| Formula | Symmetry | Case | Method | Remark | Result | measured |
|---|---|---|---|---|---|---|
| rhombohedral HfSr₄O₆ | R3̄c, no. 167 | neutral strontium monovacancy (V_{Sr}) (8-fold site), 44-atom host supercell | HISS | - | computed widest gap near the Fermi level 3.911 eV; computed gap between filled and empty levels 1.714 eV; net spin moment of the cell 2 μB; largest spin moment on one atom 0.788 μB | - |
| hexagonal CoSr₃C₃N₃ | P6₃/m, no. 176 | - | PBEsol | - | computed widest gap near the Fermi level 1.024 eV; computed gap between filled and empty levels 1.024 eV | - |
| Sc4C3 | I-43d | - | MN12-SX | - | computed widest gap near the Fermi level 1.163 eV; computed gap between filled and empty levels 1.163 eV | - |
| elpasolite UNaCs₂Cl₆ | - | - | r²SCAN | doubtful: the run may have ended in a false, metastable or unconverged electronic or spin state | computed widest gap near the Fermi level 0.426 eV; computed gap between filled and empty levels 0.426 eV | - |
| orthorhombic Al₃GaPSb₃ | Amm2, no. 38 | substitutional selenium impurity at the phosphorus site (Se_{P}), 16.7% Se substitution | HSE06 | - | computed widest gap near the Fermi level 0.683 eV; computed gap between filled and empty levels 0.000 eV | - |
| tetragonal tungsten trioxide | P4̄2₁m, no. 113 | - | r²SCAN | - | computed widest gap near the Fermi level 1.521 eV; computed gap between filled and empty levels 1.521 eV | WO3 (P21/c): band gap 2.7 eV |
| rhombohedral TaLaBa₂O₆ | R3̄, no. 148 | substitutional antimony impurity at the tantalum site (Sb_{Ta}), sublattice concentration 1/4 | PBE0 | - | computed widest gap near the Fermi level 6.003 eV; computed gap between filled and empty levels 6.003 eV | - |
| rhombohedral PbFrF₃ | R3c, no. 161 | - | HSE06 | - | computed widest gap near the Fermi level 4.397 eV; computed gap between filled and empty levels 4.397 eV | - |
| GaSF | - | substitutional cadmium impurity at the gallium site (Cd_{Ga}) in a sheet, sublattice concentration 1/12 | BLYP | - | computed widest gap near the Fermi level 3.537 eV; computed gap between filled and empty levels 0.015 eV | - |
| orthorhombic silver tetraiodozincate | Pmn2₁, no. 31 | substitutional bismuth impurity at the zinc site (Bi_{Zn}), sublattice concentration 1/4 | HSE06 | - | computed widest gap near the Fermi level 1.392 eV; computed gap between filled and empty levels 1.392 eV; net spin moment of the cell 1 μB; largest spin moment on one atom 0.450 μB | - |
| Ag2HgSe2 | P-1 | Zn substituting for Ag, 1 in 14 | rMS-RPBEl | - | computed widest gap near the Fermi level 0.367 eV; computed gap between filled and empty levels 0.000 eV | - |
| Mg2CdHgTe4 | P3m1 | Bi substituting for Hg, 1 in 4 | TASK | doubtful: the moment doesn't fit the electron count, so bands are partly filled on this k-mesh | computed widest gap near the Fermi level 0.650 eV; computed gap between filled and empty levels 0.000 eV | - |
| PbN3Cl | P21/m | - | LDA | - | computed widest gap near the Fermi level 2.840 eV; computed gap between filled and empty levels 2.840 eV | - |
| rhombohedral Li₂SiTeO₆ | R3, no. 146 | neutral silicon monovacancy (V_{Si}), 70-atom host supercell | r²SCAN+D3(BJ) | - | computed widest gap near the Fermi level 2.862 eV; computed gap between filled and empty levels 0.000 eV | - |
| hexagonal zinc indium sulfide | P3̄m1, no. 164 | - | r²SCAN+D3(BJ) | - | computed widest gap near the Fermi level 0.541 eV; computed gap between filled and empty levels 0.541 eV | ZnIn2S4 (phase not stated): optical gap 2.58 eV (powder, direct Tauc plot, solvothermal in ethylene glycol at 120 C, diffuse reflectance) |
| monoclinic Zn₂CdBeS₄ | Cm, no. 8 | substitutional phosphorus impurity at the sulfur site (P_{S}) (site 1 of 8), sublattice concentration 1/16 | HSE06 | doubtful | computed widest gap near the Fermi level 2.358 eV; net spin moment of the cell 0.000 μB; largest spin moment on one atom 0.000 μB | - |